First-principles data

crystal  space group  case  functional  remark  result
cubic PdP3  Im-3  Se on the P site (Se_P), substituted fraction x = 1/24  HSE06  doubtful: it includes the strain energy of another functional's geometry  substitution energy 0.8 eV
rhombohedral Rb4SeTe  R-3m  (11-20)-oriented surface, 11.6-Å-thick slab  N12-SX  -  computed smallest direct gap 2.304 eV
orthorhombic AuF2  Cmce  -  r2SCAN+D3(BJ)  -  density of states within about 0.2 eV of the Fermi level 0.450 states/eV per atom
orthorhombic Sr5Ga2Sn  Fmmm  neutral missing Sr atom (v_Sr) (8-fold site), 32-atom cell, μi = μi(pure element)  r2SCAN  -  defect formation energy 1.5 eV